Simulation summary

- scandium adatom on the aluminum/scandium-terminated (111) face of L1_2-ordered Al3Sc, non-reconstructed surface: r²SCAN (remark: not checked against measurements) E_f^eff at 300 °C (relative to stoichiometric bulk) 1.62 eV
- gaseous Co(CO)3(NO), 10 Pa in N2 diluent (100 Pa): unimolecular rate theory on PBE0-D3(BJ) (remark: the same calculation in ωB97M-V missed its lab check on main-group rates) log10 of the upper limit to the total single-step unimolecular decomposition rate in s⁻¹ at 100 °C -2.0, log10 of the upper limit to the total single-step unimolecular decomposition rate in s⁻¹ at 200 °C 1.3, log10 of the upper limit to the total single-step unimolecular decomposition rate in s⁻¹ at 300 °C 3.2, log10 of the upper limit to the total single-step unimolecular decomposition rate in s⁻¹ at 400 °C 4.4, temperature at which the upper bound on the total single-step unimolecular decomposition rate constant reaches 0.01 s⁻¹ 100 °C